Computed values

the aqueous cleavage of the Si-H bond of Si(SiH3)F2-H (a cluster model of silicon) by acid hydrolysis with H3O⁺, 3 further explicit waters, etchant at 1 mol/L, associative path by ωB97M-V/SMD//B3LYP-D4 (remark: this method missed its lab check; probably too high, as the hydronium must stay beside the bond) → Gibbs energy change ΔG for forming the prereaction complex from the separated reactants at 25 °C 33.7 kJ/mol, G(first intermediate, adduct) − G(separated reactants) at 25 °C 49.8 kJ/mol, ΔG(separated reactants → adduct Int2) at 25 °C 71.8 kJ/mol, G(TS3) − G(separated reactants), Si–H breaks, H transfers, 25 °C 101.9 kJ/mol, product-complex free energy at 25 °C, referenced to the free reactants -50.4 kJ/mol
low-k OSG Si-O scission by F⁻(aq) with NH4⁺(aq) (cluster model Si(CH3)2(OH)-OSiH3), associative route in 1 M pre-associated etchant with 3 extra explicit solvent waters by ωB97M-V/C-PCM//B3LYP-D4 (remark: this method missed its lab check) → Gibbs energy change ΔG for forming the prereaction complex from the separated reactants at 25 °C 22.1 kJ/mol, Gibbs energy of activation Δ‡G for TS1 measured from the isolated reactants (formation of the Si-F bond, 25 °C) 63.2 kJ/mol, Gibbs free energy change for forming the intermediate adduct from the separated reactants at 25 °C 55.9 kJ/mol, Gibbs energy at 25 °C of the second transition state, where the silicon–oxygen bond breaks, referenced to infinitely separated reactants 71.3 kJ/mol, product-complex free energy at 25 °C, referenced to the free reactants 35.1 kJ/mol
aqueous oxidation of the Si-Si bond of SiF-Si at a corner of a ten-atom cage cut from silicon and capped with H, as on a (111) face (a cluster model of silicon) by peracetic acid with HF, 3 more explicit waters, c(etchant) = 1 mol/L, etchant preassembled, oxidation in multiple steps by ωB97M-V/C-PCM//B3LYP-D4 (remark: this method missed its lab check) → Gibbs energy change ΔG for forming the prereaction complex from the separated reactants at 25 °C 34.2 kJ/mol, Gibbs free energy of the first transition state (Si-O bond formation and 3 H transfers) relative to the separated reactants at 25 °C 81.8 kJ/mol, Gibbs free energy change for forming the intermediate adduct from the separated reactants at 25 °C 74.8 kJ/mol, free energy of the second transition state (formation of the Si-O bond, cleavage of the Si-Si and O-O bonds and 2 hydrogen transfers) with respect to the isolated reactants at 25 °C 93.8 kJ/mol, product-complex free energy at 25 °C, referenced to the free reactants -476.1 kJ/mol
the aqueous cleavage of the Si-C bond of Si(OH)3-CF3 (a cluster model of a low-k film, as made or after a plasma) by OH⁻, 3 further explicit waters, etchant at 1 mol/L, associative path by ωB97M-V/C-PCM//B3LYP-D4 (remark: this method missed its lab check) → Gibbs energy change ΔG for forming the prereaction complex from the separated reactants at 25 °C -40.7 kJ/mol, relative Gibbs energy of TS1 (Si-O bond forming and H transfer, 25 °C, separated reactants taken as zero) 7.7 kJ/mol, Gibbs free energy change for forming the intermediate adduct from the separated reactants at 25 °C -41.8 kJ/mol, free energy of the second transition state (Si–C bond breaking and hydrogen transfer) relative to the isolated reactants at 25 °C -9.4 kJ/mol, product-complex free energy at 25 °C, referenced to the free reactants -125.1 kJ/mol
the aqueous cleavage of the Ti-O bond of Ti(OH)3-OTi(OH)3 (a cluster model of TiO2) by OH⁻, 4 further explicit waters, etchant at 1 mol/L, hydrolysis by ωB97M-V/C-PCM//B3LYP-D4 (remark: this method missed its lab check; includes the metal's uptake of water; the metal may hold too few waters; forms with a further bridge, which can be much lower, were left out) → Gibbs energy change ΔG for forming the prereaction complex from the separated reactants at 25 °C -57.9 kJ/mol, Gibbs free energy of activation for Ti–O bond cleavage at 25 °C relative to the separated reactants -20.9 kJ/mol, product-complex free energy at 25 °C, referenced to the free reactants -24.4 kJ/mol
H3PO4-promoted aqueous-phase hydrolysis of the Si-Ge linkage in the SiH2(OH)-GeH3 cluster representing SiGe, 3 more waters included explicitly, 1 mol dm⁻³ etchant, proceeds directly with no adduct by LC-ωPBE-D3(BJ)/SMD//B3LYP-D4 (remark: this method missed its lab check) → Gibbs energy change ΔG for forming the prereaction complex from the separated reactants at 25 °C 18.7 kJ/mol, Gibbs energy of the first transition state relative to the separated reactants (Si-O forms, Si-Ge breaks and 2 H transfers, 25 °C) 114.4 kJ/mol, relative free energy of the post-cleavage intermediate carrying a new group on its center (25 °C, sum of isolated reactants set to zero) 94.3 kJ/mol, product-complex free energy at 25 °C, referenced to the free reactants -60.1 kJ/mol
aqueous Si(OH)3-CH2Si(OH)3 + HF2⁻ reaction (Si-C bond broken, SiC or SiCO cluster model), associative pathway, 3 additional explicit waters, etchant concentration 1 mol/L by LC-ωPBE-D3(BJ)/SMD//B3LYP-D4 (remark: this method missed its lab check) → Gibbs energy change ΔG for forming the prereaction complex from the separated reactants at 25 °C 10.9 kJ/mol, Gibbs energy of activation Δ‡G for TS1 measured from the isolated reactants (formation of the Si-F bond, 25 °C) 61.6 kJ/mol, Gibbs free energy change for forming the intermediate adduct from the separated reactants at 25 °C 34.6 kJ/mol, free energy of the second transition state (Si–C bond breaking and hydrogen transfer) relative to the isolated reactants at 25 °C 157.0 kJ/mol, product-complex free energy at 25 °C, referenced to the free reactants -78.7 kJ/mol
aqueous cleavage of the Si-B bond of SiH2(OH)-BH3⁻ (a cluster model of boron-doped silicon) by F⁻ with NH4⁺, 1 M pre-complexed etchant, +3 explicit H2O, direct reaction, no adduct formed by ωB97M-V/SMD//B3LYP-D4 (remark: this method missed its lab check) → Gibbs energy change ΔG for forming the prereaction complex from the separated reactants at 25 °C 24.2 kJ/mol, G(TS1) − G(separated reactants), 2 H transfers, 25 °C 125.7 kJ/mol, Gibbs free energy change from the isolated reactants to the first intermediate, in which the bond remains intact, at 25 °C 58.2 kJ/mol, relative Gibbs energy of TS2 (2 H transfers, 25 °C, separated reactants = 0) 69.8 kJ/mol, second-intermediate Gibbs free energy relative to the reactant asymptote, bond whole, 25 °C 53.3 kJ/mol, Gibbs energy of the third transition state relative to the separated reactants (Si-F forms and Si-B breaks, 25 °C) 60.5 kJ/mol
the aqueous oxidation of the Si-Sb bond of Si(OH)3-SbH2 (a cluster model of antimony-doped silicon) by HO2⁻, 3 further explicit waters, etchant at 1 mol/L, multistep oxidation by ωB97M-V/SMD//B3LYP-D4 (remark: this method missed its lab check) → Gibbs energy change ΔG for forming the prereaction complex from the separated reactants at 25 °C -15.3 kJ/mol, Gibbs energy of activation Δ‡G for TS1 measured from the isolated reactants (formation of the Si-O bond, 25 °C) 20.9 kJ/mol, Gibbs free energy change for forming the intermediate adduct from the separated reactants at 25 °C -0.8 kJ/mol, ΔG(isolated reactants → TS2) at 25 °C (Sb-O formation, Si-Sb and O-O cleavage and H transfer in TS2) 6.4 kJ/mol, product-complex free energy at 25 °C, referenced to the free reactants -440.8 kJ/mol
Si–N bond cleavage in Si(CH3)(NH2)2-NHSiH3 (a cluster model of SiCN) by aqueous F⁻ in the presence of NH4⁺, associative route in 1 M pre-associated etchant with 3 extra explicit solvent waters by LC-ωPBE-D3(BJ)/SMD//B3LYP-D4 (remark: this method missed its lab check) → Gibbs energy change ΔG for forming the prereaction complex from the separated reactants at 25 °C 16.7 kJ/mol, Gibbs energy of activation Δ‡G for TS1 measured from the isolated reactants (formation of the Si-F bond, 25 °C) 43.1 kJ/mol, G(first intermediate, adduct) − G(separated reactants) at 25 °C -4.8 kJ/mol, ΔG(separated reactants → adduct Int2) at 25 °C 58.0 kJ/mol, Gibbs free energy change at 25 °C from the isolated reactants to the third transition state (transfer of hydrogen) 53.9 kJ/mol, Gibbs free energy of the third intermediate (adduct) relative to the separated reactants at 25 °C 32.0 kJ/mol
aqueous cleavage of the Ti-N bond of Ti(OOH)(OH)2-NHTi(OH)3 (a cluster model of titanium nitride in peroxide) by OH⁻, hydrolytic pathway, 1 M etchant, 3 added explicit waters by r²SCAN-D4/SMD//B3LYP-D4 (remark: this method missed its lab check; includes the metal's uptake of water; the metal may hold too few waters; forms with a further bridge, which can be much lower, were left out) → Gibbs energy change ΔG for forming the prereaction complex from the separated reactants at 25 °C -41.3 kJ/mol
the aqueous cleavage of the Hf-N bond of HfF3-NH2 (a cluster model of the oxidised surface of a nitride of Hf) by H2O2 (keeping its O-O bond), 3 further explicit waters, etchant at 1 mol/L, a path on which the metal first binds the new group by ωB97M-V/C-PCM//B3LYP-D4 (remark: this method missed its lab check; includes the metal's uptake of water; the metal may hold too few waters) → Gibbs energy change ΔG for forming the prereaction complex from the separated reactants at 25 °C -183.4 kJ/mol, Gibbs energy of activation Δ‡G for TS1 measured from the isolated reactants (formation of the Hf-O bond, 25 °C) -159.4 kJ/mol, G(first intermediate) − G(separated reactants) at 25 °C (intermediate with the bond intact and a new non-water group on the metal) -169.5 kJ/mol, relative Gibbs energy of TS2 (3 H transfers, 25 °C, separated reactants = 0) -150.4 kJ/mol, Gibbs free energy of the second intermediate (bond intact, new non-water ligand on the metal) relative to the separated reactants at 25 °C -196.6 kJ/mol, ΔG(TS3, Hf–N cleavage + H transfer) vs. separated reactants at 25 °C -153.4 kJ/mol